- Tl2CdSnTe4(100) (space group I-42m, no. 121), 8.7 Å thin film: PBE0@PBE theoretical Eg (direct) 2.223 eV
- TiSiC2 (space group P3m1, no. 156): WC theoretical Eg (direct) 0.927 eV